Q: What does DFT (r2SCAN) give for the lanthanum platinum germanide LaPtGe3 [I4mm, tetragonal]?
A: The D(EF) is 0.25 per eV per atom.